Simulation summary

- tetragonal (P4mm) BaTiO3(001) sandwiched between RuO2-terminated SrRuO3(001) electrodes under short-circuit conditions, 17 cation planes thick, ending in BaO, cubic perovskite SrRuO3 strained to fit the film, abrupt single-domain model, with Sr in place of all the outermost cations at its top interface, polarized toward the top interface, at the interface that the polarization points toward: r²SCAN+rVV10 (remark: not checked against measurements) areal density of contacts from the film's O to the electrode's Ru 6.4 per nm², shortest length of contacts from the film's O to the electrode's Ru 1.99 Å, mean length of contacts from the film's O to the electrode's Ru 1.99 Å, areal density of contacts from the film's Sr to the electrode's O 25.4 per nm², shortest length of contacts from the film's Sr to the electrode's O 2.73 Å, mean length of contacts from the film's Sr to the electrode's O 2.73 Å